- SnS-type SnTe monolayer, εxx = εyy = +2%, uniform P → −P switching in a fixed cell: r2SCAN (remark: not checked against measurements) energy barrier for polarization reversal 50.99 meV per 4-atom cell
- SnS-type GeSe monolayer, εxx = εyy = -4%, uniform P → −P switching in a fixed cell: r²SCAN+rVV10 (remark: not checked against measurements; the gap closes away from the polar form, so it's sensitive to the k-mesh) energy barrier for polarization reversal 276.05 meV per 4-atom cell